[DFT-r2SCAN] GaZn3Hf4 [#25]: bulk elastic modulus = 126 GPa